DFT results

According to rev-vdW-DF2 on r2SCAN+rVV10 geometries, the reaction Al-O + H2O → Al-OH + H-O of one molecule with one Al-O bond in amorphous phase of MgAl$_{2}$O$_{4}$ (at one 1.91 Å bond picked as typical, with the attacked Al bonded to 6 O, and the leaving O to 3 Al and 1 Mg at angles of 91°, 95° and 166° to the bond) (remark: barely checked against measurements; a learned potential made the glass; other bonds change too; probably about 0.2 eV too low, to judge by coupled cluster on molecules; the search is unsure in glasses with a metal; includes the molecule's move from another atom, where it may react more easily) has an E$_{act}$ with respect to the molecule's most favorable state next to the bond of 2.51 eV.

At the CCSD(T)//ωB97X-D3(BJ) level, the gas-phase ion-pair formation e⁻ + InMe3(C2H4) → InMe2(C2H4)⁺ + CH3⁻ + e⁻ (remark: not checked against measurements) shows a 0 K thermochemical threshold energy of 8.15 eV.

According to transition-state theory on HSE06-D3(BJ)//r2SCAN+rVV10, the reaction O-H* + MoOCl4 → O-MoOCl3* + HCl at a full inhibitor layer of bis(dimethylamino)dimethylsilane (bound by SiMe2(NMe2)2 + H* → SiC4H12N* + C2H7N; 2.1 per nm²) on amorphous SiO$_{2}$ with 4.1 OH/nm² (1.45 nm² cell, gas at 10 Pa) (remark: not checked against measurements; its electronic state is in doubt; one patch of a glass that a learned potential made; the slab has a lower form; with estimated vibrations) has a lg(k$_{rev}$/s⁻¹), T = 400 °C of 10.5 and a log10 of the reactive sticking coefficient at 400 °C of -9.1.

At the r2SCAN+rVV10 level, the etch step (*Si)2(*SiH)SiF + HF(g) + H2O(g) → (*Si)2SiF2 + *SiH2 + H2O(g) (HF breaking the Si-Si dimer bond, with H2O as the proton's relay; biaxially strained by +2%) on Si(100)-(2×1), with one H on each dimer atom (1.23 nm² cell) (remark: the saddle covers only part of the step) shows a barrier ZPE correction (referenced to the adsorbed initial state) of -0.04 eV and a ΔZPE (separated reactants → TS) of 0.12 eV.

According to optB88-vdW//rev-vdW-DF2, the elementary step AlH$_{3}$Cl* → AlH$_{3}$* + Cl* at the Al/Sc-terminated (111) surface of Al$_{3}$Sc (remark: the same calculation in rev-vdW-DF2 missed its lab check) has an E$_{a}$ from the adsorbed reactant of 0.28 eV.

According to r2SCAN+rVV10, a wurtzite-phase Al$_{0.67}$Sc$_{0.33}$N(0001) film with top and bottom TiN(001) electrodes shorted together (8 cation planes thick, ordered alloy with zigzag chains of the rarer cation, rock-salt TiN strained to fit the film, abrupt single-domain model, at the interface that the polarization points away from) (remark: not checked against measurements; the electrode is strained by up to 5.6%) has a surface density of contacts between the film's Al and the electrode's Ti of 14.5 per nm², a minimum distance between Al in the film and Ti in the electrode of 2.96 Å, a mean contact distance between the film's aluminum and the electrode's titanium atoms of 3.14 Å, a surface density of contacts between the film's Sc and the electrode's Ti of 14.5 per nm², a minimum distance between Sc in the film and Ti in the electrode of 3.02 Å and a mean contact distance between the film's scandium and the electrode's titanium atoms of 3.37 Å.

At the r2SCAN level, an In atom (bonded to 4 O; to 5 O without the defect; 2.89 Å from the defect) at an O vacancy (charge 0; the missing O was bonded to 1 In, 1 Ga and 2 Zn; nearest metals Ga at 1.7 Å, Zn at 1.9 Å, Zn at 2.0 Å, In at 2.9 Å and Ga at 3.2 Å) in a-In–Ga–Zn–O with cation ratio In:Ga:Zn = 4:2:3 (remark: such values missed their lab check, which had only other elements; a learned potential made the glass) shows a C_Q (e²qQ/h) of ¹¹⁵In of 382 MHz and a quadrupole asymmetry parameter η of 0.29.

According to r2SCAN+rVV10//PBE0-D3(BJ), the gas-phase reaction Ru(cod)(CO)3 → Ru(CO)3 + cod (cod: 1,5-cyclooctadiene) (remark: not checked against measurements) has a reaction enthalpy at 298 K of 256.9 kJ mol⁻¹.

At the HSE06 on r2SCAN geometries level, an O atom (bonded to 2 In and 1 Ga at 1.84 to 2.13 Å) in a-InGaZnO$_{4}$ cooled at a rate of 270 × 10¹² K/s (defect-free, quenched sample 8) (remark: such values missed their lab check; a learned potential made the glass) shows a C_Q(¹⁷O) of 5.34 MHz.

According to rev-vdW-DF2, the reaction Al(C2H5)3I* → Al(C2H5)3* + I* on Al-terminated θ-CuAl2(001) (remark: this method puts whole depositions too far uphill) has a Δ$_{r}$E for separately adsorbed species of -0.14 eV.

According to r2SCAN-D4//ωB97X-D3(BJ), the gas-phase dissociative ionization e⁻ + SnMe3(OH) → SnMe3⁺ + OH + 2 e⁻ (remark: not checked against measurements) has a 0 K thermochemical threshold energy of 10.34 eV.

According to RPBE, Ti on Co's site in hcp Co [P63/mmc] (remark: this method missed its lab check) has a defect relaxation volume of 3.7 Å³, a rate of change of formation energy with (001) in-plane biaxial tensile strain of -56 meV/% and a formation energy change per unit tensile strain under [100] uniaxial stress of -16 meV/%.

According to r2SCAN+rVV10, an F atom (in F5W; bonded to W, and to Al of the surface; F-W 2.07 Å, F-surface Al 1.87 Å; one of 2 alike) of reacted WF6 (split into F5W (on Al and Ni) and F (on Al)) on clean NiAl(110) surface (coverage 1.08 per nm²) (remark: other products may be lower) has a perpendicular height above the outermost heavy atom of the adsorbate-free substrate of 2.0 Å.

At the r2SCAN+rVV10 with HSE06 band edges level, niobium at the boron position (Nb$_\text{B}$) in h-BN shows a zero-phonon energy for hole capture at a centre of charge 0 of 2.80 eV, a structural relaxation energy after a defect of charge 0 captures a hole of 0.41 eV, an average vibrational quantum for hole capture by a center of charge 0 of 120 meV, a lower limit on the Huang–Rhys factor for hole capture by a center of charge 0 of 3.4, a crossing-point barrier for nonradiative multiphonon hole capture by the center in charge state 0 of 3.48 eV and an emission linewidth at 300 K for hole capture by the 0 charge state of 0.53 eV.

According to rev-vdW-DF2, Sc(C$_{5}$H$_{5}$)$_{3}$ in the solid state (molecular crystal, space group P212121, 4 formula units per primitive cell, hypothetical packing copied from the Yb analogue) has an average scandium–carbon bond length of 2.577 Å, a shortest non-bonded C...H distance between molecules of 2.64 Å, a smallest intermolecular H–H separation of 2.19 Å, a smallest intermolecular C–C separation of 3.37 Å and a shortest non-bonded Sc...C distance between molecules of 4.15 Å.

At the HSE06 level, BaLiGe$_{2}$ [#62] (r2SCAN structure, axes b < a < c) shows a ρλ along the a axis at constant λ of 24.1 ×10⁻¹⁶ Ω m², a ρ₀λ product along b (constant mean free path approximation) of 30.3 ×10⁻¹⁶ Ω m², a ρλ along the c axis at constant λ of 369 ×10⁻¹⁶ Ω m² and a ρ$_{0λ}$ from the directionally averaged conductivity in the constant-mean-free-path approximation of 38.9 ×10⁻¹⁶ Ω m².

At the optB88-vdW//rev-vdW-DF2 level, the surface reaction Ru(TMM)(CO)$_{2}$(ads) → Ru(CO)$_{2}$(ads) + TMM(ads) on Ru(10$\bar{1}$5) (tmm: trimethylenemethane) (remark: this method puts whole depositions too far uphill) shows a Δ$_{r}$E for separately adsorbed species of -0.16 eV.

According to PBEsol, wurtzite AlN co-doped with Be (12.5% of cation sites) and Zr (12.5% of cation sites) (stress-free, one quasi-random Al36Be6Zr6N48 cell) (remark: linear only in small fields) has an ε$_{11}$^S (static, ⊥ c) of 10.26 and an ε$_{∥}$(0) for E ∥ c at fixed strain of 16.26.

At the RPBE level, the F–vacancy complex in Ni [#225] (ferromagnetic, F next to 9 Ni) shows a q$_{Bader}$(F) of -0.70 e, a F Bader volume of 9.5 Å³, a local magnetic moment on F of 0.05 Bohr magnetons and a Δμ$_{tot}$ relative to the defect-free crystal of -0.1 Bohr magnetons.

At the ωB97M-V/C-PCM//B3LYP-D4 level, the aqueous cleavage of the Ga-O bond of Ga(OH)2(H2O)-OSi(OH)3 (a cluster model of a silicate of Ga) by water (3 further explicit waters, in pure water, hydrolysis) (remark: this method missed its lab check; includes the metal's uptake of water; the metal may hold too few waters; forms with a further bridge, which can be much lower, were left out) shows a ΔG of the reactant complex vs. separated reactants (25 °C) of -16.9 kJ mol⁻¹ and a Gibbs energy ΔG of the post-reactive complex relative to the reactants at infinite separation (25 °C) of 5.6 kJ mol⁻¹.

According to r2SCAN-D4//ωB97X-D3(BJ), the electron-induced loss of a singly charged iodine cation from gas-phase WI$_{2}$ leaving neutral WI and 2 free electrons (remark: not checked against measurements; includes a large, rough spin-orbit shift) has a 0 K thermochemical threshold energy of 13.59 eV.

At the RPBE//r2SCAN+rVV10 level, the reaction HCl(g) → HCl(surface, split or whole) on initially bare InP(110), after adsorbing 2.0 HCl per nm² (1.47 nm² cell) (remark: r2SCAN+rVV10 missed its lab check on metals) shows a coverage-averaged reaction energy, 0 → this coverage of -1.09 eV and a mean ΔE$_{rxn}$ from 0.7 nm⁻² up to this coverage of -1.13 eV.

According to HSE06, B on O's site in cubic Y2O3 [Ia-3] (remark: a charge may not be stable; the carriers may be the host's own; the host's gap may be too narrow) has a (-1/-3) CTL above the VBM of 5.37 eV and a (-1/-3) CTL below the CBM of 0.28 eV.

At the ωB97M(2)//PBE0-D3(BJ) level, the gas-phase reaction SiMe3(vinyl) → SiHMe3 + C2H2 (remark: not checked against measurements) shows a reaction enthalpy at 298 K of 176.7 kJ mol⁻¹.